crystal, functional, energy relative to the initial configuration [eV]
"Si: the Si(001) surface with 2 As and 4 H added, structure 5d7c55", PBEsol, -2.19